GGA-PBEsol run on GeSiCSn (R3m), -2% uniaxial strain along [0001] finished: volume = 18 Å³ per atom
WC run on Mg2ZnO3 (P-3m1), -1% biaxial strain in the (11-20) plane finished: hole mass (harmonic mean over directions) = 1.061 m_e
HSE06@PBE run on SiO2 (I4/mmm), -2% uniaxial strain along [100] finished: calculated band gap = 7.2 eV [experiment: unstrained SiO2 (quartz, P3121): band gap 9.0 eV (approximate)]
vdW-DF-C09 run on TiMo2ReS8 (Imm2) finished: energy of formation = -1.2 eV per atom